First-principles data

We ran sX-LDA on a (010) slab of magnesium zinc sulfide MgZnS2 [No. 26] (6.8 Å film) and found that its E_vac − E_VBM is 6.97 eV. We ran DFT (PBEsol) on a thin (11-20)-oriented layer of potassium copper cobalt hydride K2CuCoH6 (about 11 Å thick (on the ordered crystal's own axes)) and found that its E_vac − E_VBM is 3.05 eV. We ran HSE06 hybrid DFT on a (010) slab of Cd4S3Se [No. 12] (9.6 Å film) and found that its E_vac − E_VBM is 5.31 eV. When a 2D slab of GaBNP [No. 12] (3 layers) is calculated with HSE06+D3 (remark: doubtful: the k-points may have missed a band edge, or a crossing of bands), the E_vac − E_VBM is 5.90 eV. We ran PBEsol+D3 on the (100) surface of SrAu2SiSe4 [I222] (16.4 Å film) and found that its E_vac − E_VBM is 5.08 eV. We ran WC on a (010) slab of scandium indium nitride Sc2InN3 [No. 59] (4.5 Å film) and found that its E_vac − E_VBM is 3.74 eV. When the (001) surface of ZrSi2O6 [C2/c] (10.2 Å film) is calculated with SCAN+rVV10, the E_vac − E_VBM is 6.94 eV. When a (10-10) slab of Ge2Si [No. 164] (13.7 Å film, hydrogen-capped) is calculated with DFT-LDA, the E_vac − E_VBM is 4.60 eV. We ran DFT-LDA on a sheet of Al2B4N5P [R3] (2 layers) (remark: doubtful) and found that its E_vac − E_VBM is 5.65 eV. When a 2D slab of Nb3TeCl7 is calculated with r2SCAN meta-GGA (remark: doubtful), the E_vac − E_VBM is 5.69 eV. When a 2D slab of InGaSTe is calculated with TASK (remark: doubtful), the E_vac − E_VBM is 5.25 eV. When the (110) surface of LaSO [Cmce] (10.7 Å film) is calculated with DFT-LDA, the E_vac − E_VBM is 3.72 eV. We ran r2SCAN+rVV10 on a (11-20) slab of cesium lead thallium bromide CsPbTlBr6 [No. 149] (7.5 Å film) and found that its E_vac − E_VBM is 6.95 eV. We ran DFT (PBEsol) on a (100) slab of copper hafnium sulfide Cu2HfS3 [No. 11] (6.0 Å film) and found that its E_vac − E_VBM is 4.89 eV. We ran rVV10 on a sheet of InGaSe3 [Cmc21] (2 layers) and found that its E_vac − E_VBM is 6.18 eV. We ran rVV10 on a 2D slab of HfSn4S9Se [No. 8] (2 layers) and found that its E_vac − E_VBM is 6.32 eV. When the (010) surface of CsBC2F8 [P21/m] (3.8 Å film) is calculated with N12, the E_vac − E_VBM is 7.19 eV. When the (11-20) surface of BaCuBi [P-6m2] (4.6 Å film) is calculated with HISS, the E_vac − E_VBM is 3.38 eV. We ran r2SCAN+D3(BJ) on a sheet of HfSn2S4Se2 [C2/m] (3 layers) and found that its E_vac − E_VBM is 6.33 eV. We ran HSEsol on a 2D slab of indium tin telluride InSnTe [No. 166] (1 layer) and found that its E_vac − E_VBM is 5.08 eV. When a (001) slab of ScCuSSe [No. 12] (11.7 Å film) is calculated with r2SCAN meta-GGA, the E_vac − E_VBM is 4.93 eV. When a 2D slab of cadmium bromide CdBr2 [No. 166] (1 layer) is calculated with r2SCAN+D3(BJ), the E_vac − E_VBM is 7.59 eV. When a 2D slab of AgC4N3 [No. 46] (1 layer) is calculated with HLE16, the E_vac − E_VBM is 7.66 eV. When a (100) slab of Cd2HgS2Se [No. 36] (12.6 Å film) is calculated with r2SCAN meta-GGA, the E_vac − E_VBM is 5.99 eV.